{"formula": "isolated slab with 8 metal-atom layers built from bulk ferroelectric Pca21 Hf0.5Zr0.5O2 in the (011) orientation", "case": "alternating hafnium and zirconium planes, polar direction c, 1 by 2 cell of area 75 Å² in which the positive face gains 3 OH⁻ and the negative face gains 3 H⁺", "xc": "r2SCAN+rVV10", "remark": "not checked against measurements; it may have no barrier to the lower form; only metastable", "mean bond length of oxygen with 2 cation neighbours on the negatively polarised face [Å]": 2.00, "mean net atomic charge from Bader analysis for oxygen bonded to 2 cations on the face at the negative end of the polarisation [e]": -1.30, "mean bond length of oxygen with 3 cation neighbours on the negatively polarised face [Å]": 2.10, "mean net atomic charge from Bader analysis for oxygen bonded to 3 cations on the face at the negative end of the polarisation [e]": -1.31, "mean metal–OH distance for OH bonded to 1 metal atom at the negative polar face [Å]": 1.97, "average Bader charge q_B of OH attached to 1 cation on the negatively polarised face [e]": -0.65}
{"formula": "unsupported 3-cation-layer HfO2 (110) slab cleaved from the tetragonal P42/nmc phase", "case": "Miller indices referred to a 3.6 × 3.6 × 5.2 Å cell, clean surface", "xc": "r2SCAN+rVV10", "remark": "not checked against measurements; the film left that phase as it relaxed, and what it became depends on the search", "avg. bond length of surface O (CN = 2) [Å]": 2.01, "average Bader charge on surface O atoms bonded to 2 cations [e]": -1.27, "avg. bond length of surface O (CN = 3) [Å]": 2.08, "average Bader charge on surface O atoms bonded to 3 cations [e]": -1.31}
{"formula": "a free-standing (001) film of 2 cation layers cut from polar orthorhombic (Pca21) ZrO2", "case": "polar axis c, 1×2 cell, with 1 × (O²⁻ added on the positive face and O²⁻ taken off on the negative face) per 53 Å² cell, faces named by its polarization as cut", "xc": "r2SCAN+rVV10", "remark": "not checked against measurements; the film left that phase as it relaxed, and what it became depends on the search", "mean bond length of oxygen with 2 cation neighbours on the negatively polarised face [Å]": 1.97, "mean net atomic charge from Bader analysis for oxygen bonded to 2 cations on the face at the negative end of the polarisation [e]": -1.24, "mean bond length of oxygen with 3 cation neighbours on the negatively polarised face [Å]": 2.13, "mean net atomic charge from Bader analysis for oxygen bonded to 3 cations on the face at the negative end of the polarisation [e]": -1.31, "mean bond length of oxygen with 4 cation neighbours on the negatively polarised face [Å]": 2.18, "mean net atomic charge from Bader analysis for oxygen bonded to 4 cations on the face at the negative end of the polarisation [e]": -1.35}
{"formula": "a free-standing (001) film of 4 cation layers cut from α-PbO2-type (Pbcn) TiO2", "case": "indexed on a 4.5 × 5.5 × 4.9 Å cell, bare", "xc": "r2SCAN+rVV10", "remark": "not checked against measurements", "avg. bond length of surface O (CN = 2) [Å]": 1.83, "average Bader charge on surface O atoms bonded to 2 cations [e]": -1.09, "avg. bond length of surface O (CN = 3) [Å]": 2.01, "average Bader charge on surface O atoms bonded to 3 cations [e]": -1.21}
{"formula": "isolated slab of 3 cation layers cut parallel to the (001) plane of β-Ga2O3 (space group C2/m)", "case": "Miller indices referred to a 12.2 × 3.0 × 5.8 Å cell, clean surface", "xc": "r2SCAN+rVV10", "remark": "not checked against measurements; it may have no barrier to the lower form; only metastable", "mean M–(μ_2-O) bond distance on the face with the lower vacuum energy level [Å]": 1.83, "mean Bader partial charge of O with cation coordination number 2 at the lower-vacuum-level termination [e]": -1.24, "mean M–(μ_3-O) bond distance on the face with the lower vacuum energy level [Å]": 1.93, "mean Bader partial charge of O with cation coordination number 3 at the lower-vacuum-level termination [e]": -1.23, "mean M–(μ_4-O) bond distance on the face with the lower vacuum energy level [Å]": 2.00, "mean Bader partial charge of O with cation coordination number 4 at the lower-vacuum-level termination [e]": -1.28}